First-principles data

1. a CuInP2S6-type monolayer of CuInP2S6, at +1% biaxial strain, relaxed from a polar start, dipole pointing up: PBEsol (remark: the same calculation in r2SCAN+rVV10 missed its lab check) height of the mobile cation above the layer's middle 1.364 Å